r²SCAN+rVV10 run on cubic Au (111) on top of rhombohedral Ba₃P₂O₈ (0001) finished: shortest distance across the interface = 3.32 Å, interface dipole = 1.35 eV
r²SCAN+rVV10 with HSE06 band edges run on hexagonal Tl (0001)/cubic Lu₂O₃ (110) contact (remark: this method failed a lab check: a barrier's change between two metals on one substrate) finished: barrier height ΦBn = 2.44 eV, barrier height ΦBp = 3.28 eV